Calculated properties

tetragonal CaYIr2 in P4/mmm by DFT-LDA (remark: doubtful: it includes the strain energy of another functional's geometry) → formation enthalpy -0.47 eV per atom
rhombohedral TlInBi2S4 in R-3m, (2+2) SL by r2SCAN+rVV10+SOC → formation enthalpy -0.44 eV per atom
tetragonal ordered AlP0.5As0.25Sb0.25 in I-4 by AM05 → formation enthalpy -0.36 eV per atom
MgPtCu4 in F-43m by MS1 → formation enthalpy -0.21 eV per atom
orthorhombic barium trisulfide in Aea2 by r2SCAN meta-GGA → formation enthalpy -1.27 eV per atom
Zr3NbC4 in Cmmm by BLYP → formation enthalpy -0.93 eV per atom
Cu6SnSb in Fm-3m by HSE06 hybrid DFT (remark: doubtful: it includes the strain energy of another functional's geometry) → formation enthalpy 0.02 eV per atom
LaYInZn in F-43m by AM05 → formation enthalpy -0.39 eV per atom
cubic Mg2SiSe4 in Fd-3m by DFT-LDA (remark: doubtful: it includes the strain energy of another functional's geometry) → formation enthalpy -0.79 eV per atom
monoclinic ordered Ba0.125Sr0.875Si2 in Pm by rev-vdW-DF2 (remark: doubtful: it includes the strain energy of another functional's geometry) → formation enthalpy -0.30 eV per atom
orthorhombic VRh in Pmma by DFT (PBEsol) → formation enthalpy -0.35 eV per atom
tetragonal AgTlS in P4/nmm by DFT-LDA → formation enthalpy -0.20 eV per atom; vs measured: AgTlS (phase not stated): formation enthalpy -73.3 kJ/mol (298 K, EMF)